Simulation summary

| Formula | Symmetry | Functional | Calculated band gap [eV] |
|---|---|---|---|
| C7H5Cl2NO2 | P212121 | hybrid DFT (HSE06) | 4.70 |